Calculated properties

Ti6C5 [C2/m]
functional: linear response in r²SCAN
r2SCAN electron-phonon coupling strength: 0.23

Ca3Tl4 [R-3]
functional: linear response in r²SCAN
r2SCAN electron-phonon coupling strength: 0.66

Dy2Pd2Ga [Immm]
functional: linear response in r²SCAN
r2SCAN electron-phonon coupling strength: 0.51

β-WB [Cmcm]
functional: linear response in r²SCAN
r2SCAN electron-phonon coupling strength: 0.67

LaScZn4 [P6/mmm]
functional: linear response in r²SCAN
r2SCAN electron-phonon coupling strength: 0.52

HoPt7Si2 [I4/mmm]
functional: linear response in r²SCAN
r2SCAN electron-phonon coupling strength: 0.18

Ca3Sn5 [Cmcm]
functional: linear response in r²SCAN
r2SCAN electron-phonon coupling strength: 0.52

LaYMg4 [F-43m]
functional: linear response in r²SCAN
r2SCAN electron-phonon coupling strength: 0.74

Sc2Zn3Ga3 [Pmmm]
functional: linear response in r²SCAN
r2SCAN electron-phonon coupling strength: 0.36

NbPS [Immm]
functional: linear response in r²SCAN
r2SCAN electron-phonon coupling strength: 0.62

RuZn5 [Immm]
functional: linear response in r²SCAN
r2SCAN electron-phonon coupling strength: 0.32

Sc3Ni2 [I4/mmm]
functional: linear response in r²SCAN
r2SCAN electron-phonon coupling strength: 0.38

BiSc3Te2 [Immm]
functional: linear response in r²SCAN
r2SCAN electron-phonon coupling strength: 0.46

Sc2Hf3N4 [C2/m]
functional: linear response in r²SCAN
r2SCAN electron-phonon coupling strength: 0.50

Ba3Ag2Au3 [Cmcm]
functional: linear response in r²SCAN
r2SCAN electron-phonon coupling strength: 0.32